Computed values

With PBEsol + Landauer transport, we obtain for Sn at the (11-21)[1-100] symmetric tilt grain boundary in hcp Ru (substituting for Ru, 2.39 solute atoms per nm²) (remark: the same calculation in r2SCAN missed its lab check on pure metals' clean boundaries; may not be converged) an increase in resistance-area product over the clean boundary of 0.162 fΩ m², a RA product of 0.559 fΩ m², a mean electron reflection probability of 46.6 % and an area-normalised Landauer conductance, G/A of 0.8330 ×10¹⁵ S/m².
Calculations on F at the asymmetric 52.2° grain boundary (3 -4 0)/(2 -11 10) (Σ75) in fcc Cu (lowest arrangement found, 2.09 solute atoms per nm²) with r2SCAN + Landauer transport (remark: this method missed its lab check on pure metals' clean boundaries; includes any change in the boundary's own structure) yield an increase in resistance-area product over the clean boundary of 0.14 fΩ m².